PbVF6 in P-1 by r2SCAN+U → hole effective density of states (Nv) at 300 K 1.3e+20 cm⁻³, separation of the two highest valence bands in the VBM spin channel 1.99 eV, magnitude of the VBM offset between spin channels 1.72 eV
Cu1 Na1 Se3 U1 in Cmcm by DFT (r2SCAN) → hole effective density of states (Nv) at 300 K 1.4e+20 cm⁻³, separation of the two highest valence bands in the VBM spin channel 0.02 eV, magnitude of the VBM offset between spin channels 0.53 eV
CrTi5(PO4)6 in P1 by r2SCAN+U → hole effective density of states (Nv) at 300 K 3e+20 cm⁻³, separation of the two highest valence bands in the VBM spin channel 0.30 eV, magnitude of the VBM offset between spin channels 1.96 eV
Na2CaMnCl6 in R3 by r2SCAN+U+rVV10 → hole effective density of states (Nv) at 300 K 5e+20 cm⁻³, separation of the two highest valence bands in the VBM spin channel 0.00 eV, magnitude of the VBM offset between spin channels 0.79 eV
Li3 Pa1 S8 Y3 in R-3m by DFT (r2SCAN) → hole effective density of states (Nv) at 300 K 6.5e+20 cm⁻³, separation of the two highest valence bands in the VBM spin channel 2.25 eV, magnitude of the VBM offset between spin channels 2.25 eV
Nb1 O12 P3 Ta1 in R3c by DFT (r2SCAN) → hole effective density of states (Nv) at 300 K 9.7e+19 cm⁻³, separation of the two highest valence bands in the VBM spin channel 0.10 eV
As2 Ba2 O10 Pu1 in C2/m by DFT (r2SCAN) → hole effective density of states (Nv) at 300 K 3.2e+20 cm⁻³, separation of the two highest valence bands in the VBM spin channel 0.13 eV, magnitude of the VBM offset between spin channels 0.40 eV
Eu2 I2 Se1 in R-3m by r2SCAN+rVV10 → hole effective density of states (Nv) at 300 K 3.3e+20 cm⁻³, separation of the two highest valence bands in the VBM spin channel 0.00 eV, magnitude of the VBM offset between spin channels 2.53 eV
Ag2 Cl6 Li1 Mn1 in P1 by r2SCAN+U → hole effective density of states (Nv) at 300 K 3.8e+20 cm⁻³, separation of the two highest valence bands in the VBM spin channel 0.03 eV, magnitude of the VBM offset between spin channels 0.11 eV
Ca1 O12 Rh2 Sr7 in R32 by DFT (r2SCAN) → hole effective density of states (Nv) at 300 K 1.8e+20 cm⁻³, separation of the two highest valence bands in the VBM spin channel 0.03 eV, magnitude of the VBM offset between spin channels 0.17 eV
Cd1 O14 P4 V2 in P-1 by r2SCAN+U → hole effective density of states (Nv) at 300 K 1.2e+20 cm⁻³, separation of the two highest valence bands in the VBM spin channel 0.09 eV, magnitude of the VBM offset between spin channels 1.98 eV
Eu2 Nb2 O7 in C2/m by DFT (r2SCAN) → hole effective density of states (Nv) at 300 K 1.1e+21 cm⁻³, separation of the two highest valence bands in the VBM spin channel 0.00 eV
Ba1 Cl8 Cu2 Mn1 in C2/m by r2SCAN+U+rVV10 → hole effective density of states (Nv) at 300 K 9.5e+19 cm⁻³, separation of the two highest valence bands in the VBM spin channel 0.10 eV, magnitude of the VBM offset between spin channels 0.41 eV
Cl6 Mn1 Rb1 Ti1 in C2/c by r2SCAN+U+rVV10 → hole effective density of states (Nv) at 300 K 5.3e+20 cm⁻³, separation of the two highest valence bands in the VBM spin channel 0.00 eV, magnitude of the VBM offset between spin channels 1.92 eV
MnGa4O8 in C2/m by r2SCAN+U → hole effective density of states (Nv) at 300 K 5.1e+20 cm⁻³, separation of the two highest valence bands in the VBM spin channel 0.18 eV, magnitude of the VBM offset between spin channels 0.01 eV
Cs2 Mo1 O12 U3 in R-3m by r2SCAN+U → hole effective density of states (Nv) at 300 K 4.1e+19 cm⁻³, separation of the two highest valence bands in the VBM spin channel 0.00 eV, magnitude of the VBM offset between spin channels 1.51 eV